Calculated properties

β-trisilicon tetranitride, C interstitial, charge -2, no free-carrier scattering, averaged over directions; r2SCAN + T-matrix and Boltzmann transport (remark: this method missed its lab check on dopants that give free carriers; the defect's scattering is probably a little low; this method makes the pure crystal's conductivity far too high; a defect's relative effect may be much too large); critical defect density n_c for a 10% loss of lattice thermal conductivity (LTC) at 300 K 4.9e+18 per cm³; critical defect density n_c for a 50% loss of lattice thermal conductivity (LTC) at 300 K 5.8e+19 per cm³
3C-carborundum (#216), W-for-Si substitution, neutral, 2 unpaired electrons; PBEsol (partly with r2SCAN force constants) + T-matrix and Boltzmann transport (remark: the same calculation in r2SCAN missed its lab check; leaves out scattering by the defect's spin or reorientation; from a small supercell, whose images affect the defect strongly; the force constants are rough; sensitive to a small gap between the defect's levels); critical defect density n_c for a 10% loss of lattice thermal conductivity (LTC) at 300 K 2.4e+18 per cm³; critical defect density n_c for a 50% loss of lattice thermal conductivity (LTC) at 300 K 4e+19 per cm³
zinc-blende boron monophosphide (#216), Mo-for-B substitution, neutral, 1 unpaired electron; r2SCAN + T-matrix and Boltzmann transport (remark: this method missed its lab check; leaves out scattering by the defect's spin or reorientation; rough, as its electronic state depends on the k-points); critical defect density n_c for a 10% loss of lattice thermal conductivity (LTC) at 300 K 1e+18 per cm³; critical defect density n_c for a 50% loss of lattice thermal conductivity (LTC) at 300 K 2.4e+19 per cm³
wurtzite GaN (P63mc), Na on Ga's site, charge +1, 3 unpaired electrons, no free-carrier scattering, averaged over directions; HSE06 (partly with r2SCAN force constants) + T-matrix and Boltzmann transport (remark: the same calculation in r2SCAN missed its lab check on dopants that give free carriers; the defect's scattering is probably a little low; leaves out scattering by the defect's spin or reorientation; the change in the bonds probably reaches beyond the atoms calculated; from a small supercell, whose images affect the defect strongly); critical defect density n_c for a 10% loss of lattice thermal conductivity (LTC) at 300 K 3.8e+18 per cm³; critical defect density n_c for a 50% loss of lattice thermal conductivity (LTC) at 300 K 4.6e+19 per cm³
diamond cubic elemental silicon, substitutional I impurity, charge +2, 1 unpaired electron, no free-carrier scattering; PBEsol (partly with r2SCAN force constants) + T-matrix and Boltzmann transport (remark: the same calculation in r2SCAN missed its lab check on dopants that give free carriers; leaves out scattering by the defect's spin or reorientation; from a small supercell, whose images affect the defect strongly); critical defect density n_c for a 10% loss of lattice thermal conductivity (LTC) at 300 K 1.7e+18 per cm³; critical defect density n_c for a 50% loss of lattice thermal conductivity (LTC) at 300 K 4e+19 per cm³
baddeleyite-type hafnium dioxide, Fe interstitial, charge +2, 2 unpaired electrons, no free-carrier scattering, averaged over directions; PBEsol (partly with r2SCAN force constants) + T-matrix and Boltzmann transport (remark: the same calculation in r2SCAN missed its lab check on dopants that give free carriers; the defect's scattering is probably a little low; leaves out scattering by the defect's spin or reorientation; the host's anharmonic force constants fit less well than usual; sensitive to a small gap between the defect's levels); critical defect density n_c for a 10% loss of lattice thermal conductivity (LTC) at 300 K 4.9e+19 per cm³; critical defect density n_c for a 50% loss of lattice thermal conductivity (LTC) at 300 K 7.6e+20 per cm³
diamond-cubic Ge (Fd-3m), interstitial Cr, charge +1, 5 unpaired electrons, no free-carrier scattering; r2SCAN + T-matrix and Boltzmann transport (remark: this method missed its lab check on dopants that give free carriers; leaves out scattering by the defect's spin or reorientation); critical defect density n_c for a 10% loss of lattice thermal conductivity (LTC) at 300 K 1.1e+19 per cm³; critical defect density n_c for a 50% loss of lattice thermal conductivity (LTC) at 300 K 2.3e+20 per cm³
diamond (carbon), Ar interstitial, neutral; PBEsol (partly with r2SCAN force constants) + T-matrix and Boltzmann transport (remark: the same calculation in r2SCAN missed its lab check; from a small supercell, whose images affect the defect strongly); critical defect density n_c for a 10% loss of lattice thermal conductivity (LTC) at 300 K 1.5e+18 per cm³; critical defect density n_c for a 50% loss of lattice thermal conductivity (LTC) at 300 K 2.1e+19 per cm³
zincite (zinc(II) oxide), Co-for-Zn substitution, charge +1, 4 unpaired electrons, no free-carrier scattering, averaged over directions; HSE06 (partly with r2SCAN force constants) + T-matrix and Boltzmann transport (remark: the same calculation in r2SCAN missed its lab check on dopants that give free carriers; the defect's scattering is probably a little low; leaves out scattering by the defect's spin or reorientation; the change in the bonds probably reaches beyond the atoms calculated); critical defect density n_c for a 10% loss of lattice thermal conductivity (LTC) at 300 K 1.1e+20 per cm³
zinc-blende gallium(III) arsenide, Mn interstitial, charge +2, 5 unpaired electrons, no free-carrier scattering; PBEsol (partly with r2SCAN force constants) + T-matrix and Boltzmann transport (remark: the same calculation in r2SCAN missed its lab check on dopants that give free carriers; the defect's scattering is probably a little low; leaves out scattering by the defect's spin or reorientation); critical defect density n_c for a 10% loss of lattice thermal conductivity (LTC) at 300 K 2.5e+19 per cm³; critical defect density n_c for a 50% loss of lattice thermal conductivity (LTC) at 300 K 3.9e+20 per cm³
BN (F-43m), interstitial C, charge -1, 1 unpaired electron, no free-carrier scattering; PBEsol (partly with r2SCAN force constants) + T-matrix and Boltzmann transport (remark: the same calculation in r2SCAN missed its lab check on dopants that give free carriers; the defect's scattering is probably a little low; leaves out scattering by the defect's spin or reorientation; from a small supercell, whose images affect the defect strongly); critical defect density n_c for a 10% loss of lattice thermal conductivity (LTC) at 300 K 4.3e+18 per cm³; critical defect density n_c for a 50% loss of lattice thermal conductivity (LTC) at 300 K 6.8e+19 per cm³
alpha-Ga2O3 (R-3c), La on Ga's site, neutral, La relaxed off the site, averaged over directions; HSE06 (partly with r2SCAN force constants) + T-matrix and Boltzmann transport (remark: the same calculation in r2SCAN missed its lab check; the change in the bonds probably reaches beyond the atoms calculated); critical defect density n_c for a 10% loss of lattice thermal conductivity (LTC) at 300 K 4.4e+19 per cm³
cubic boron monoarsenide, Ti interstitial, charge +1, 3 unpaired electrons, no free-carrier scattering; r2SCAN + T-matrix and Boltzmann transport (remark: this method missed its lab check on dopants that give free carriers; leaves out scattering by the defect's spin or reorientation); critical defect density n_c for a 10% loss of lattice thermal conductivity (LTC) at 300 K 2.7e+17 per cm³; critical defect density n_c for a 50% loss of lattice thermal conductivity (LTC) at 300 K 2.9e+18 per cm³